Ga4P2AsSb (R3m), (11-20) face, 8.1 Å slab
functional: r²SCAN
surface formation energy: 0.63 J m-2

Ti2BC (P21/m), (100) face, 13.1 Å slab
functional: GGA-PBEsol
surface formation energy: 1.84 J m-2

Al2CS (P3m1), (11-20) surface, 6.9 Å film
functional: DFT-LDA
remark: doubtful: it includes the strain energy of another functional's geometry
surface formation energy: 1.30 J m-2

ordered Sn0.5Si0.5O2 (I-4), (100) face, 10.5 Å slab
functional: GGA-PBEsol
surface formation energy: 0.62 J m-2